| Compound | Symmetry | Functional | Result |
|---|---|---|---|
| ZrGeMoO6 | P42nm | r²SCAN+U shifted to the HSE06 gap | n⊥c (λ = 589 nm) 2.26; index of refraction along c at a wavelength of 589 nm 2.22 |
| lanthanum silver tin silicide (LaAg2SnSi) | I4mm | r2SCAN | density of states at the Fermi level with spin-orbit coupling 0.24 per eV per atom |
| K3MgH5 | I4/mcm | r2SCAN | principal component of the electric field gradient at the magnesium site -0.82 ×10²¹ V/m²; EFG asymmetry parameter η at the Mg site 0.00; magnitude of the Mg quadrupole coupling constant 3.93 MHz; highest ν_NQR(Mg) 1.18 MHz |
| C17H15BrO3 | P-1 | r²SCAN+rVV10 | CBM effective mass 25.00 m_e |
| KCoHfSe3 | P21/m | r2SCAN | 3p orbital population per K atom (occupied states) 6.0; potassium 3p band centre (filled states only, valence band top at zero) -14.63 eV; 3d orbital population per Co atom (occupied states) 7.7; cobalt 3d band centre (filled states only, valence band top at zero) -2.12 eV; 5d orbital population per Hf atom (occupied states) 2.8; 4p orbital population per Se atom (occupied states) 4.8 |
| Cu3Au2 intermetallic | Immm | r2SCAN | theoretical E_gap with SO coupling 0.00 eV |
| GdTl | P4/mmm | r2SCAN | Gd 5d projected DOS at the Fermi level (states/eV per Gd atom) 0.77; Gd 4f projected DOS at the Fermi level (states/eV per Gd atom) 0.044; Tl 6s projected DOS at the Fermi level (states/eV per Tl atom) 0.038; Tl 6p projected DOS at the Fermi level (states/eV per Tl atom) 0.33 |
| manganese scandium oxide (Mn2ScO5) | Pbam | r²SCAN+U | hole effective mass along [100] 1.5 m_e; hole effective mass along [010] 2.7 m_e; hole effective mass along c 17 m_e |
| Cu2AgZn6 intermetallic | C2/m | r2SCAN | elastic constant C46 -4.1 GPa |
| Li2PbTeO6 | R3 | r2SCAN | CBM effective mass 0.50 m_e |
| potassium scandium chromium chloride (KScCrCl6) | C2/c | r²SCAN+U+rVV10 shifted to the HSE06 gap | refractive index n (λ → ∞) 1.70; high-frequency relative permittivity 2.88; index of refraction at 589 nm 1.73; birefringence in the long-wavelength limit 0.049; birefringence Δn at 589 nm 0.057; Abbe number 34 |
| RuAgZn | P4/nmm | r2SCAN | imaginary dielectric function ε2 (interband only) at 3 eV 21; imaginary dielectric function ε2 (interband only) at 5 eV 6.6 |